Computed values

HSE06 gives PbAlI5 (space group No. 82) a calculated smallest direct gap of 2.68 eV. HSE06 gives CdSiP2 (space group I-42d) an E_form of -0.27 eV/atom. In the lab, it shows a formation enthalpy of -108.8 kJ/mol. linear response in PBEsol predicts that BaPb (space group No. 63) has an electron-phonon coupling constant λ of 0.22. r2SCAN predicts that MgPdIn (space group No. 62) has a density of 7.32 g/cm^3, an energy above the convex hull of competing phases of 11 meV atom⁻¹, an E_coh of 3.27 eV/atom and a DOS at EF of 0.32 per eV per atom.